Simulation summary

PET-OMAD-S (machine-learned potential) gives Sc incorporated on the Ta sublattice (site 1 of 2) in C4 Si1 Ta2 Ti1 [No. 156] (1 in 8) a substitutional energy of -0.34 eV.

SevenNet-0 (machine-learned potential) predicts that a neutral Ni interstitial in ZrNiSi [Pnma] (24-atom cell, from the pure elements) has a formation enthalpy of 1.23 eV.

DFT-HSE06 gives S substituting for Cl (next to 1 Mg and 2 Mn) in a sheet of Mg2MnCl6 (1 in 18) a theoretical widest DOS gap near the Fermi level E$_{F}$ of 2.797 eV, a total spin moment per cell of 14 μB and a highest spin moment of any atom of 4.570 μB.

DFT (LDA) gives Co substituting for Ru in NaBa3RuO6 [R-3c] (1 in 4) (remark: not the ground state; doubtful: the moment doesn't fit the electron count, so bands are partly filled on this k-mesh) a total spin moment per cell of 9.982 μB and a highest spin moment of any atom of 1.703 μB.

HSE12s predicts that the (001) surface of MnGa12 [Im-3] (7.5 Å film) has a theoretical electronic band gap of 0.00 eV.

DFT-HSE06 gives F substituting for O (site 3 of 6) in BaLaZnNbO6 [P1] (1 in 24) (remark: doubtful: the cells may differ in a second way, such as a distortion that only some of them made, so their differences needn't come from the stated change) a cell parameter a of 5.740 Å, a cell parameter along the b axis of 5.724 Å, a lattice parameter c of 5.709 Å, an average distance from the impurity site to the 2 nearest atoms of 2.201 Å and a lattice volume change on a per-atom basis of 0.938 %.

DFT-PBEsol predicts that the (110) face of V-Cr compound V$_{3}$Cr$_{5}$ [No. 123] (6.1 Å film) has a surface energy of 3.46 J/m^2.

DFT-PBEsol predicts that Re incorporated on the W sublattice in V-W-Rh-Pt compound VWRhPt [No. 47] (1 in 8) has a N(E) within ~0.4 eV of E$_{F}$ of 0.639 states/eV per atom.

DFT-HSE06 gives lithium azide [No. 12] a theoretical widest DOS gap near the Fermi level E$_{F}$ of 5.064 eV and a theoretical occupied-unoccupied gap of 5.064 eV.

TASK predicts that P incorporated on the O sublattice (site 1 of 2) in calcium copper oxide (CaCu$_{2}$O$_{4}$) [No. 53] (1 in 16) has a total spin moment per cell of 1 μB and a highest spin moment of any atom of 0.507 μB.

DFT-HSE06 predicts that La substituting for Sr in SrYNi2Ge4 [C2] (1 in 4) has a N(E) within ~0.4 eV of E$_{F}$ of 0.306 states/eV per atom.

DFT-r2SCAN gives the Co-Pt-Ni-Al compound CoPtNi$_{2}$Al$_{4}$ [No. 99] a N(E) within ~0.2 eV of E$_{F}$ of 0.377 states/eV per atom, an electron spin polarization in an energy window around E$_{F}$ of 4.93 % and a highest spin moment of any atom of 0.823 μB.

mBEEF gives a sheet of Pt3 Se5 Te1 [No. 146] (2 layers) (remark: doubtful) an E$_{vac}$ − E$_{CBM}$ of 4.91 eV.

DFT-PBEsol predicts that AlGeO3 [P-31m] has an average electron effective mass of 0.40 m_0.

DFT-PBEsol predicts that CaPtH4 [#71] has a lowest optical phonon frequency at Γ (imaginary shown as negative) of 98.18 cm⁻¹.

r2SCAN+SOC gives the Nb-Pd-Au compound NbPd$_{14}$Au [No. 123] a N(E) within ~0.4 eV of E$_{F}$ of 1.017 states/eV per atom.